Task: estimate the LDA result for A15 RhNb<sub>3</sub>.
Answer: formation energy -0.28 eV/atom